Calculated properties

formula & space group & method & result \\
\hline
sodium lithium neptunium selenide (NaLi$_2$Np$_3$Se$_6$) & #12 & r²SCAN & distance to the convex hull 15 meV per atom; crystal binding energy relative to isolated atoms 4.46 eV atom⁻¹; crystal density 6.61 g/cm3; E$_{form}$ (SOC) -1.708 eV atom⁻¹ \\
calcium cobalt niobium oxide (Ca$_2$CoNbO$_6$) & #14 & r2SCAN + spin-orbit coupling & SOC-induced valence-band spin splitting 0.00 meV; VB spin-splitting coefficient α 0.00 eV Å; conduction band spin-splitting energy 0.00 meV; coefficient α of the linear-in-k spin splitting in the conduction band 0.00 eV Å \\